Simulation summary

HSE06 predicts that CuAu₈ (space group I4/mmm) (remark: doubtful: it includes the strain energy of another functional's geometry) has a formation energy per atom of -0.02 eV/atom.
LDA gives Al₂GaP₃ (space group Cmc2₁) (remark: doubtful: it includes the strain energy of another functional's geometry) a formation energy per atom of -0.53 eV/atom.
rMS-RPBEl gives Cu3Ag2Cd (space group Cmmm) (remark: doubtful: it includes the strain energy of another functional's geometry) a formation energy per atom of 0.09 eV/atom.
LDA gives CuAuNi₂ (space group I4̄m2) (remark: doubtful: it includes the strain energy of another functional's geometry) a formation energy per atom of 0.10 eV/atom.